With HSE, we obtain for Eu3Mg2Cu2P4 (P-3m1) a formation energy of -1.0 eV/atom. With GGA-PBEsol, we obtain for BAl2PAs2 (Immm) an elastic Debye temperature of 368.5 K. Calculations on BaSr3Zn2 (P4mm) (-1% uniaxial strain along [001]) with HSE yield a volume of 40 Å³/atom. Calculations on In4Al3NP6 (R3m) with HSE yield a computed band gap of 0.4 eV. With AM05, we obtain for NbRhBi (F-43m) a computed band gap of 0.0 eV. Calculations on CdZn2S2Se (C222) (+0.5% biaxial strain in the (001) plane) with HISS yield a lowest optical phonon at the zone centre (negative if imaginary) of 37.58 cm⁻¹. With DD-r2SCANH, we obtain for anticotunnite Li2S (-1.5% biaxial strain in the (100) plane, other dimensions held) a computed band gap of 5.9 eV. With GGA-PBEsol, we obtain for Cd3HgSTe3 (R3m) a bulk modulus of 44 GPa.